Calculated properties

## zero-bias junction of w-AlN(0001) with Ti-terminated TiN(111) on both sides, 8 cation planes thick, rock-salt TiN strained to fit the film, abrupt single-domain model, with 2/3 N added for each outermost cation at its top interface, polarized away from the top interface, at the interface that the polarization points away from
r2SCAN+rVV10 results
remark: not checked against measurements; an electrode reconstructed
areal density of N(film)–Ti(electrode) contacts: 36.0 per nm²
length of the shortest contact between nitrogen in the film and titanium in the electrode: 1.84 Å
average length of interfacial contacts between N atoms of the film and Ti atoms of the electrode: 1.99 Å
areal density of Al(film)–Ti(electrode) contacts: 12.0 per nm²
length of the shortest contact between aluminum in the film and titanium in the electrode: 2.61 Å
average length of interfacial contacts between Al atoms of the film and Ti atoms of the electrode: 2.71 Å